Computed values

We ran r²SCAN+rVV10 on amorphous Zr0.31Ti0.28Al0.26Hf0.15O1.87 (remark: a learned potential made the glass) and found that its harmonic phonon specific heat at 500 K is 0.595 J/(g K) and its harmonic phonon specific heat at 600 K is 0.619 J/(g K).